compound	symmetry	system	theory	calculated minimum direct band gap [eV]	optical transition energy (median) [eV]
ScNaRb2Cl6	#225	using the Rb2NaAlCl6 cell parameters	GW (G₀W₀@HSE06)	7.809	14.26